hexagonal GaN, complex of Li at the Ga position and a Li interstitial defect, charge +1, spin 1, about Cs symmetry, nucleus: Ga with 4 N at 1.91 to 1.98 Å and 1 Li at 2.63 Å, 1.98 Å from the atom with the most spin, mean of 2 alike by HSE06 (remark: the isotropic part lacks core polarization) → smallest-magnitude principal value of the ⁶⁹Ga hyperfine tensor -45.7 MHz, intermediate-magnitude principal value of the ⁶⁹Ga hyperfine tensor -48.3 MHz, principal value of A(⁶⁹Ga) with the greatest magnitude -48.7 MHz